C dangling bond with three Si neighbors and an added Br atom near the polar 4H-SiC/SiO2 interface, 0.9 Å into the 4H-SiC from interface 2, the C face, (000-1), of 4H-SiC against SiO2 | r2SCAN meta-GGA (remark: one site in one model; one charge is only metastable; a lower structure may be missing; its depth differs with its charge; the same calculation in HSE06 missed its lab check) | transition level above valence band of 4H-SiC (+1/0): -0.02 eV
H-containing O vacancy near the Al2O3 interface with the 4H-SiC(0001) face, 0.8 Å into the amorphous Al2O3 from interface 1, the Si face, (0001), of 4H-SiC against Al2O3 | HISS (remark: one site in one model; the passivant doesn't stay bonded at the defect; the same calculation in HSE06 missed its lab check) | transition level above valence band of 4H-SiC (+3/+1): 0.58 eV